Relaxed structures from a DFT study of Ti(cyclo[CCHCHCHCHCH])(C6H6) adsorbed on Si/Ti-terminated C54-TiSi2(131) (axes a < b < c)

They can include metastable forms and reference structures, such as a clean host or a free molecule. Learned potentials proposed many of the starting structures, and made any amorphous part.

A slab (C12H11Si80Ti41), relaxed in rev-vdW-DF2 with the first 60 atoms held:
144
Lattice="15.1954 0 0 -5.8496 12.1247 0 0 0 25" pbc="T T F"
Si 11.738 0.119 6.04
Si 14.413 0.924 6
Ti 1.853 1.734 6.02
Si 4.489 2.544 6.04
Si 7.165 3.349 6
Ti 9.801 4.159 6.02
Si 12.437 4.969 6.04
Si -0.084 5.774 6
Ti 2.553 6.584 6.02
Si 5.189 7.394 6.04
Si 7.864 8.199 6
Ti 10.5 9.009 6.02
Si -2.059 9.819 6.04
Si 0.616 10.623 6
Ti 3.252 11.434 6.02
Si 3.791 0.17 6.575
Ti 6.427 0.98 6.596
Si 9.063 1.79 6.615
Si 11.738 2.595 6.575
Ti -0.821 3.405 6.596
Si 1.815 4.215 6.615
Si 4.49 5.019 6.575
Ti 7.126 5.83 6.596
Si 9.763 6.64 6.615
Si -2.758 7.444 6.575
Ti -0.122 8.255 6.596
Si 2.514 9.065 6.615
Si 5.189 9.869 6.575
Ti 7.826 10.679 6.596
Si -4.734 11.49 6.615
Si 10.264 0.332 8.302
Ti 12.9 1.142 8.322
Si 0.341 1.952 8.342
Si 3.016 2.757 8.302
Ti 5.652 3.567 8.322
Si 8.288 4.377 8.342
Si 10.963 5.181 8.302
Ti -1.596 5.992 8.322
Si 1.04 6.802 8.342
Si 3.715 7.606 8.302
Ti 6.351 8.417 8.322
Si 8.988 9.227 8.342
Si -3.533 10.031 8.302
Ti -0.897 10.842 8.322
Si 1.74 11.652 8.342
Ti 2.279 0.388 8.898
Si 4.915 1.198 8.918
Si 7.59 2.002 8.878
Ti 10.226 2.812 8.898
Si 12.862 3.623 8.918
Si 0.342 4.427 8.878
Ti 2.978 5.237 8.898
Si 5.614 6.048 8.918
Si 8.289 6.852 8.878
Ti 10.925 7.662 8.898
Si -1.634 8.473 8.918
Si 1.041 9.277 8.878
Ti 3.677 10.087 8.898
Si 6.313 10.898 8.918
Si 8.988 11.702 8.878
Si 14.056 2.154 10.617
Si 6.798 4.581 10.631
Si -0.453 7.004 10.625
Si 7.497 9.439 10.617
Si 0.265 11.848 10.608
Ti 8.723 0.553 10.673
Si 11.363 1.377 10.676
Ti 1.483 2.976 10.672
Si 4.112 3.794 10.688
Ti 9.423 5.406 10.682
Si 12.063 6.235 10.7
Ti 2.175 7.821 10.675
Si 4.811 8.652 10.681
Ti 10.116 10.265 10.695
Si -2.411 11.07 10.654
Si 3.453 1.428 11.183
Ti 6.085 2.203 11.172
Si 11.393 3.875 11.179
Ti -1.177 4.63 11.221
Si 4.149 6.29 11.174
Ti 6.77 7.058 11.188
Si -3.105 8.733 11.216
Ti -0.469 9.484 11.207
Si 4.845 11.149 11.173
Ti 7.473 11.918 11.231
Si 0.743 0.615 11.296
Si 8.673 3.04 11.263
Si 1.415 5.457 11.278
Si 9.389 7.893 11.272
Si 2.124 10.309 11.271
Si 9.994 1.571 12.913
Ti 12.516 2.38 12.868
Si 2.75 3.983 12.893
Ti 5.262 4.805 12.891
Ti -1.964 7.229 12.907
Si 3.458 8.835 12.902
Ti 5.964 9.654 12.871
Si -3.775 11.275 12.927
Ti -1.245 12.06 12.863
Si 7.163 0.736 12.952
Si -0.075 3.13 12.963
Si 7.866 5.59 12.97
Si 10.699 6.436 12.953
Si 0.625 7.997 12.964
Si 8.552 10.495 13.054
Si 4.681 2.375 13.448
Ti 9.89 4.075 13.442
Ti 2.654 6.484 13.441
Si 7.904 8.056 13.375
Ti 3.341 11.343 13.443
Si 7.219 3.198 13.483
Si 12.553 4.819 13.523
Si -0.006 5.61 13.499
Si 5.33 7.251 13.526
Ti 10.558 8.976 13.536
Si -1.896 9.676 13.52
Si 0.705 10.474 13.49
Si 5.979 12.085 13.499
Si 14.402 0.814 13.641
Ti 1.957 1.604 13.587
Ti -5.121 11.466 15.184
H 10.299 8.264 15.519
H 7.956 9.188 15.728
C 1.82 1.315 15.752
H 3.815 0.462 15.941
H 0 2.513 15.853
C 10.151 9.33 15.851
C 1.061 2.462 16.115
C 3.177 1.319 16.179
C 8.788 9.746 16.161
H -2.982 9.547 16.578
C -4.002 9.925 16.666
C 3.72 2.357 16.945
C 1.603 3.51 16.869
C 8.538 10.873 16.938
H 7.511 11.229 17.045
H 0.975 4.365 17.132
H 4.766 2.312 17.256
C 2.933 3.458 17.285
C -4.273 11.051 17.427
C -5.585 11.622 17.478
H 3.357 4.275 17.872
H -3.457 11.559 17.939
H 0.087 0.412 18.038

A slab (C12H11Si80Ti41), relaxed in rev-vdW-DF2 with the first 60 atoms held:
144
Lattice="15.1954 0 0 -5.8496 12.1247 0 0 0 25" pbc="T T F"
Si 11.738 0.119 6.04
Si 14.413 0.924 6
Ti 1.853 1.734 6.02
Si 4.489 2.544 6.04
Si 7.165 3.349 6
Ti 9.801 4.159 6.02
Si 12.437 4.969 6.04
Si -0.084 5.774 6
Ti 2.553 6.584 6.02
Si 5.189 7.394 6.04
Si 7.864 8.199 6
Ti 10.5 9.009 6.02
Si -2.059 9.819 6.04
Si 0.616 10.623 6
Ti 3.252 11.434 6.02
Si 3.791 0.17 6.575
Ti 6.427 0.98 6.596
Si 9.063 1.79 6.615
Si 11.738 2.595 6.575
Ti -0.821 3.405 6.596
Si 1.815 4.215 6.615
Si 4.49 5.019 6.575
Ti 7.126 5.83 6.596
Si 9.763 6.64 6.615
Si -2.758 7.444 6.575
Ti -0.122 8.255 6.596
Si 2.514 9.065 6.615
Si 5.189 9.869 6.575
Ti 7.826 10.679 6.596
Si -4.734 11.49 6.615
Si 10.264 0.332 8.302
Ti 12.9 1.142 8.322
Si 0.341 1.952 8.342
Si 3.016 2.757 8.302
Ti 5.652 3.567 8.322
Si 8.288 4.377 8.342
Si 10.963 5.181 8.302
Ti -1.596 5.992 8.322
Si 1.04 6.802 8.342
Si 3.715 7.606 8.302
Ti 6.351 8.417 8.322
Si 8.988 9.227 8.342
Si -3.533 10.031 8.302
Ti -0.897 10.842 8.322
Si 1.74 11.652 8.342
Ti 2.279 0.388 8.898
Si 4.915 1.198 8.918
Si 7.59 2.002 8.878
Ti 10.226 2.812 8.898
Si 12.862 3.623 8.918
Si 0.342 4.427 8.878
Ti 2.978 5.237 8.898
Si 5.614 6.048 8.918
Si 8.289 6.852 8.878
Ti 10.925 7.662 8.898
Si -1.634 8.473 8.918
Si 1.041 9.277 8.878
Ti 3.677 10.087 8.898
Si 6.313 10.898 8.918
Si 8.988 11.702 8.878
Si 14.057 2.154 10.618
Si 6.799 4.58 10.63
Si -0.453 7.004 10.626
Si 7.498 9.439 10.617
Si 0.266 11.847 10.607
Ti 8.723 0.553 10.673
Si 11.364 1.377 10.675
Ti 1.483 2.975 10.672
Si 4.113 3.794 10.688
Ti 9.424 5.405 10.681
Si 12.065 6.234 10.7
Ti 2.175 7.821 10.675
Si 4.811 8.652 10.68
Ti 10.116 10.265 10.692
Si -2.412 11.068 10.654
Si 3.453 1.426 11.179
Ti 6.086 2.203 11.17
Si 11.393 3.874 11.18
Ti -1.176 4.629 11.224
Si 4.149 6.29 11.173
Ti 6.77 7.058 11.187
Si -3.106 8.732 11.219
Ti -0.47 9.483 11.211
Si 4.845 11.149 11.174
Ti 7.472 11.919 11.232
Si 0.741 0.614 11.297
Si 8.674 3.04 11.263
Si 1.415 5.457 11.279
Si 9.392 7.893 11.27
Si 2.124 10.309 11.271
Si 9.994 1.57 12.913
Ti 12.518 2.378 12.868
Si 2.749 3.983 12.894
Ti 5.263 4.807 12.89
Ti -1.963 7.228 12.909
Si 3.459 8.835 12.901
Ti 5.965 9.654 12.87
Si -3.779 11.27 12.916
Ti -1.244 12.06 12.861
Si 7.164 0.736 12.953
Si -0.073 3.128 12.968
Si 7.866 5.59 12.969
Si 10.699 6.435 12.953
Si 0.626 7.996 12.966
Si 8.555 10.497 13.053
Si 4.681 2.378 13.439
Ti 9.889 4.074 13.443
Ti 2.656 6.484 13.44
Si 7.906 8.057 13.367
Ti 3.341 11.343 13.443
Si 7.219 3.198 13.482
Si 12.551 4.818 13.523
Si -0.004 5.608 13.502
Si 5.332 7.252 13.526
Ti 10.557 8.974 13.543
Si -1.9 9.675 13.526
Si 0.707 10.475 13.491
Si 5.98 12.085 13.5
Ti 1.965 1.597 13.584
Si 14.407 0.821 13.662
Ti -5.122 11.447 15.184
H 10.287 8.257 15.534
C 1.922 1.228 15.743
H 7.935 9.165 15.702
H 3.849 0.222 15.861
H 0.203 2.561 15.9
C 10.127 9.322 15.862
C 3.284 1.119 16.136
C 1.261 2.422 16.142
C 8.755 9.732 16.144
H -3.027 9.548 16.648
C -4.051 9.923 16.705
C 3.919 2.09 16.918
C 1.899 3.41 16.901
C 8.482 10.868 16.898
H 7.451 11.219 16.975
H 4.964 1.956 17.207
H 1.347 4.306 17.194
C 3.227 3.241 17.296
C -4.346 11.052 17.454
C 9.539 11.627 17.457
H 3.725 4.008 17.893
H -0.001 0.422 18.004
H -3.546 11.561 17.99

A slab (C12H11Si80Ti41), relaxed in rev-vdW-DF2 with the first 60 atoms held:
144
Lattice="15.1954 0 0 -5.8496 12.1247 0 0 0 25" pbc="T T F"
Si 11.738 0.119 6.04
Si 14.413 0.924 6
Ti 1.853 1.734 6.02
Si 4.489 2.544 6.04
Si 7.165 3.349 6
Ti 9.801 4.159 6.02
Si 12.437 4.969 6.04
Si -0.084 5.774 6
Ti 2.553 6.584 6.02
Si 5.189 7.394 6.04
Si 7.864 8.199 6
Ti 10.5 9.009 6.02
Si -2.059 9.819 6.04
Si 0.616 10.623 6
Ti 3.252 11.434 6.02
Si 3.791 0.17 6.575
Ti 6.427 0.98 6.596
Si 9.063 1.79 6.615
Si 11.738 2.595 6.575
Ti -0.821 3.405 6.596
Si 1.815 4.215 6.615
Si 4.49 5.019 6.575
Ti 7.126 5.83 6.596
Si 9.763 6.64 6.615
Si -2.758 7.444 6.575
Ti -0.122 8.255 6.596
Si 2.514 9.065 6.615
Si 5.189 9.869 6.575
Ti 7.826 10.679 6.596
Si -4.734 11.49 6.615
Si 10.264 0.332 8.302
Ti 12.9 1.142 8.322
Si 0.341 1.952 8.342
Si 3.016 2.757 8.302
Ti 5.652 3.567 8.322
Si 8.288 4.377 8.342
Si 10.963 5.181 8.302
Ti -1.596 5.992 8.322
Si 1.04 6.802 8.342
Si 3.715 7.606 8.302
Ti 6.351 8.417 8.322
Si 8.988 9.227 8.342
Si -3.533 10.031 8.302
Ti -0.897 10.842 8.322
Si 1.74 11.652 8.342
Ti 2.279 0.388 8.898
Si 4.915 1.198 8.918
Si 7.59 2.002 8.878
Ti 10.226 2.812 8.898
Si 12.862 3.623 8.918
Si 0.342 4.427 8.878
Ti 2.978 5.237 8.898
Si 5.614 6.048 8.918
Si 8.289 6.852 8.878
Ti 10.925 7.662 8.898
Si -1.634 8.473 8.918
Si 1.041 9.277 8.878
Ti 3.677 10.087 8.898
Si 6.313 10.898 8.918
Si 8.988 11.702 8.878
Si 14.069 2.155 10.608
Si 6.812 4.579 10.62
Si -0.448 7.003 10.627
Si 7.504 9.428 10.626
Si 0.244 11.859 10.617
Ti 8.718 0.557 10.684
Si 11.388 1.377 10.651
Ti 1.478 2.98 10.673
Si 4.119 3.807 10.675
Ti 9.424 5.404 10.689
Si 12.059 6.225 10.691
Ti 2.177 7.831 10.675
Si 4.823 8.662 10.695
Ti 10.123 10.248 10.677
Si -2.437 11.078 10.679
Si 3.448 1.452 11.168
Ti 6.072 2.215 11.212
Si 11.402 3.861 11.173
Ti -1.168 4.631 11.19
Si 4.147 6.302 11.18
Ti 6.773 7.053 11.234
Si -3.1 8.715 11.174
Ti -0.481 9.477 11.181
Si 4.843 11.171 11.234
Ti 7.481 11.913 11.201
Si 0.726 0.612 11.27
Si 8.685 3.031 11.299
Si 1.428 5.466 11.267
Si 9.374 7.882 11.289
Si 2.138 10.315 11.262
Ti 12.553 2.376 12.856
Si 2.756 4.002 12.917
Ti 5.275 4.814 12.866
Ti -1.969 7.244 12.885
Si 3.459 8.857 12.896
Ti 5.993 9.658 12.899
Si -3.784 11.266 12.899
Ti -1.286 12.091 12.872
Si 7.168 0.781 12.992
Si 10.044 1.549 12.984
Si -0.069 3.166 12.955
Si 7.878 5.565 12.996
Si 10.716 6.412 12.956
Si 0.636 8.031 12.975
Si 8.575 10.433 12.969
Ti 1.952 1.648 13.438
Ti 2.648 6.507 13.447
Ti 10.613 8.92 13.447
Si 0.638 10.488 13.377
Si 14.5 0.784 13.488
Si 4.598 2.399 13.504
Ti 9.908 4.032 13.468
Si 12.605 4.823 13.493
Si -0.019 5.636 13.47
Si 5.314 7.25 13.541
Si 7.948 8.053 13.503
Si -1.906 9.689 13.527
Si 6.088 12.103 13.531
Si 7.156 3.217 13.608
Ti 3.276 11.386 13.593
Ti 8.659 1.783 15.19
H 10.007 4.784 15.407
H 4.531 10.747 15.724
C 2.574 11.712 15.707
H 11.649 2.907 15.809
C 9.651 3.791 15.8
H 6.335 0.183 15.948
C 3.473 10.665 16.012
C 10.632 2.821 16.198
H 7.641 4.562 16.231
C 1.246 11.552 16.189
C 8.35 3.759 16.43
C 3.078 9.522 16.734
H 3.806 8.73 16.929
C 10.261 1.728 16.974
C 0.862 10.455 16.951
H 10.975 0.927 17.165
C 1.778 9.422 17.21
C 8.033 2.712 17.307
H -0.17 10.371 17.298
C 8.938 1.652 17.517
H 7.032 2.661 17.739
H 1.464 8.544 17.777
H 8.662 0.81 18.147

A slab (C12H11Si80Ti41), relaxed in rev-vdW-DF2 with the first 60 atoms held:
144
Lattice="15.1954 0 0 -5.8496 12.1247 0 0 0 25" pbc="T T F"
Si 11.738 0.119 6.04
Si 14.413 0.924 6
Ti 1.853 1.734 6.02
Si 4.489 2.544 6.04
Si 7.165 3.349 6
Ti 9.801 4.159 6.02
Si 12.437 4.969 6.04
Si -0.084 5.774 6
Ti 2.553 6.584 6.02
Si 5.189 7.394 6.04
Si 7.864 8.199 6
Ti 10.5 9.009 6.02
Si -2.059 9.819 6.04
Si 0.616 10.623 6
Ti 3.252 11.434 6.02
Si 3.791 0.17 6.575
Ti 6.427 0.98 6.596
Si 9.063 1.79 6.615
Si 11.738 2.595 6.575
Ti -0.821 3.405 6.596
Si 1.815 4.215 6.615
Si 4.49 5.019 6.575
Ti 7.126 5.83 6.596
Si 9.763 6.64 6.615
Si -2.758 7.444 6.575
Ti -0.122 8.255 6.596
Si 2.514 9.065 6.615
Si 5.189 9.869 6.575
Ti 7.826 10.679 6.596
Si -4.734 11.49 6.615
Si 10.264 0.332 8.302
Ti 12.9 1.142 8.322
Si 0.341 1.952 8.342
Si 3.016 2.757 8.302
Ti 5.652 3.567 8.322
Si 8.288 4.377 8.342
Si 10.963 5.181 8.302
Ti -1.596 5.992 8.322
Si 1.04 6.802 8.342
Si 3.715 7.606 8.302
Ti 6.351 8.417 8.322
Si 8.988 9.227 8.342
Si -3.533 10.031 8.302
Ti -0.897 10.842 8.322
Si 1.74 11.652 8.342
Ti 2.279 0.388 8.898
Si 4.915 1.198 8.918
Si 7.59 2.002 8.878
Ti 10.226 2.812 8.898
Si 12.862 3.623 8.918
Si 0.342 4.427 8.878
Ti 2.978 5.237 8.898
Si 5.614 6.048 8.918
Si 8.289 6.852 8.878
Ti 10.925 7.662 8.898
Si -1.634 8.473 8.918
Si 1.041 9.277 8.878
Ti 3.677 10.087 8.898
Si 6.313 10.898 8.918
Si 8.988 11.702 8.878
Si 14.069 2.156 10.609
Si 6.812 4.578 10.619
Si -0.448 7.003 10.626
Si 7.504 9.428 10.625
Si 0.243 11.858 10.618
Ti 8.717 0.557 10.685
Si 11.388 1.377 10.652
Ti 1.478 2.98 10.674
Si 4.119 3.807 10.675
Ti 9.424 5.403 10.688
Si 12.058 6.225 10.692
Ti 2.177 7.83 10.675
Si 4.823 8.661 10.695
Ti 10.123 10.248 10.677
Si -2.437 11.078 10.679
Si 3.448 1.451 11.168
Ti 6.072 2.214 11.213
Si 11.402 3.861 11.174
Ti -1.168 4.632 11.191
Si 4.147 6.301 11.181
Ti 6.774 7.053 11.234
Si -3.1 8.715 11.174
Ti -0.481 9.477 11.182
Si 4.844 11.17 11.231
Ti 7.482 11.913 11.198
Si 0.726 0.612 11.269
Si 8.686 3.031 11.3
Si 1.428 5.466 11.268
Si 9.374 7.882 11.289
Si 2.139 10.315 11.261
Ti 12.553 2.377 12.856
Si 2.756 4.002 12.917
Ti 5.275 4.813 12.866
Ti -1.97 7.244 12.885
Si 3.46 8.856 12.896
Ti 5.993 9.658 12.899
Si -3.784 11.266 12.899
Ti -1.286 12.091 12.873
Si 7.166 0.779 12.997
Si 10.045 1.55 12.984
Si -0.068 3.166 12.955
Si 7.878 5.565 12.995
Si 10.715 6.411 12.956
Si 0.636 8.03 12.974
Si 8.574 10.433 12.969
Ti 1.952 1.648 13.437
Ti 2.648 6.507 13.447
Ti 10.612 8.92 13.447
Si 0.638 10.486 13.377
Si 14.5 0.784 13.486
Si 4.599 2.399 13.506
Ti 9.908 4.032 13.471
Si 12.604 4.823 13.495
Si -0.019 5.636 13.471
Si 5.315 7.249 13.54
Si 7.947 8.053 13.503
Si -1.906 9.688 13.528
Si 6.093 12.104 13.524
Si 7.156 3.215 13.604
Ti 3.279 11.387 13.589
Ti 8.655 1.782 15.191
H 10.001 4.783 15.407
H 4.616 10.825 15.736
C 2.618 11.699 15.716
H 11.631 2.904 15.85
C 9.635 3.792 15.799
H 6.355 0.072 15.961
C 3.563 10.693 16.021
C 10.609 2.825 16.225
H 7.622 4.574 16.197
C 1.298 11.474 16.196
C 8.325 3.769 16.412
C 3.222 9.532 16.741
H 3.985 8.774 16.936
C 10.223 1.744 17.008
C 0.964 10.359 16.956
H 10.932 0.943 17.221
C 1.927 9.369 17.215
C 7.989 2.729 17.288
H -0.063 10.227 17.304
C 8.889 1.669 17.523
H 6.979 2.683 17.701
H 1.654 8.476 17.781
H 8.6 0.831 18.153
